{"compound": "amorphous SiO2 with 4.1 OH groups/nm²", "system": "surface Si atom (bonded to 3 O, and to O of the adsorbate; 3.4 Å below the adsorbate-free surface's top heavy atom) beside adsorbed atomic O, coverage 0.69 per nm²", "method": "r2SCAN+rVV10", "remark": "one small patch, and a learned potential made the glass; the surface is metastable, as it has a lower form; a bond of the surface opens", "shortest bond length Si-O [Å]": 1.60, "longest bond length Si-O [Å]": 1.61, "bond length Si-O (to the adsorbate) [Å]": 1.68}